Simulation summary

When MnCuN (P4/nmm) (at 12 GPa) is calculated with LAK, the density of states within about 0.2 eV of the Fermi level is 0.336 states/eV per atom, the spin polarisation near the Fermi level is 23.28 % and the largest spin moment on one atom is 3.368 μB. We ran r²SCAN on Ga7PAs5Sb (R3m) (remark: without LO-TO splitting) and found that its highest zone-center phonon is 358 cm-1. When CuLuO2 (P63/mmc) (biaxial ε∥ = -1%, (10-10) plane) is calculated with MS0, the volume is 14 Å³/atom. When GaZnAu2Hg (P3m1) is calculated with GGA-PBEsol, the bulk modulus is 94 GPa. We ran GGA-PBEsol on InZn3Eu (I4mm) and found that its transverse speed of sound in a polycrystal is 1.595 km/s and its elastic Debye temperature is 195.7 K. When Zr2Se (P-3m1) (using the Zr2S cell parameters) is calculated with r²SCAN, the density of states within about 0.2 eV of the Fermi level is 0.327 states/eV per atom and the mean Fermi velocity is 3.169 10⁵ m/s. When In4HgP4S (R3m) is calculated with GGA-PBEsol (remark: without LO-TO splitting), the highest zone-center phonon is 331 cm-1. When Al2GaN3 (Imm2) is calculated with r²SCAN, the lattice constant a is 3.122 Å, the lattice constant b is 9.364 Å, the lattice constant c is 4.409 Å, the density is 4.270 g/cm³, the mean distance to the nearest neighbour is 1.896 Å and the shortest distance from N to its first shell of neighbours is 1.884 Å. We ran DFT-LDA on PdPt (P63/mmc) (using the PtAu cell parameters) and found that its density of states within about 0.2 eV of the Fermi level is 2.038 states/eV per atom and its mean Fermi velocity is 2.791 10⁵ m/s. We ran HSE on Zr2Cu (C2/m) (external pressure of 7.5 GPa) and found that its calculated band gap is 0.0 eV. Experiment gives Zr2Cu (I4/mmm) at ambient pressure a band gap of 0 eV (a metal, no gap). We ran GGA-PBEsol on AlZnMg2 (P63/mmc) and found that its density of states within about 0.2 eV of the Fermi level is 0.367 states/eV per atom. We ran r2SCAN+D4 on 9R-ZnS (R3m) and found that its static dielectric constant is 8. When ZnS (phase not stated) is measured, the static permittivity is 8.6 (at 94 GHz). We ran GGA-PBEsol on AlCs2H5 (P4/mmm) (remark: without LO-TO splitting) and found that its highest zone-center phonon is 1469 cm-1. We ran DFT-LDA on SnPb3Se4 (R-3m) (biaxial ε∥ = -1%, (0001) plane) and found that its energy relative to the unstrained cell is 1.469 meV/atom and its mean in-plane stress, positive in tension is -0.882 GPa. When NaCeOsH6 (F-43m) (at 8 GPa) is calculated with r²SCAN, the largest spin moment on one atom is 0.927 μB. When Ti2Hf2CN (Cmmm) is calculated with PBEsol+SOC, the density of states within about 0.2 eV of the Fermi level is 0.553 states/eV per atom.